La3CuSiSe7 (P63) / DFT (PBEsol) / E_f: -1.47 eV per atom
PbCd2SeS2 (Cm) / DFT (PBEsol) / E_f: -0.49 eV per atom